First-principles data

Calculations on CuIn₃P₂S₂ in P-4m2 with DFT (PBEsol) yield a Voigt–Reuss–Hill shear modulus of 28.28 GPa, a Young's modulus (Voigt–Reuss–Hill average) of 74.81 GPa, an elastic constant C11 of 120.3 GPa, an elastic constant C12 of 35.35 GPa, an elastic constant C13 of 57.96 GPa and an elastic constant C33 of 90.34 GPa.
Calculations on AlPOTe₃ in P1 with MACE-MPA-0 (machine-learned potential) yield a Voigt–Reuss–Hill shear modulus of 8.69 GPa, a Young's modulus (Voigt–Reuss–Hill average) of 22.56 GPa, a maximum phonon frequency at Γ (simulation cell) of 876.4 cm-1, a polycrystalline Poisson's ratio ν (Hill average) of 0.298, a longitudinal sound velocity v_l (polycrystalline) of 2.664 km/s and a S-wave velocity of the polycrystalline material of 1.428 km/s.
Calculations on InSnO₂ in R-3m with SevenNet-0 (machine-learned potential) yield a Voigt–Reuss–Hill shear modulus of 30.66 GPa, a Young's modulus (Voigt–Reuss–Hill average) of 83.62 GPa, an elastic constant C11 of 153.3 GPa, an elastic constant C12 of 79.08 GPa, an elastic constant C13 of 60.43 GPa and an elastic constant C33 of 218.4 GPa.
Calculations on CsRb4I5 in Immm with PET-OMAD-S (machine-learned potential) yield a Voigt–Reuss–Hill shear modulus of 4.54 GPa, a Young's modulus (Voigt–Reuss–Hill average) of 11.80 GPa, a polycrystalline Poisson's ratio ν (Hill average) of 0.300, a longitudinal sound velocity v_l (polycrystalline) of 2.076 km/s, a S-wave velocity of the polycrystalline material of 1.110 km/s and a θ_D from elastic constants of 100.2 K.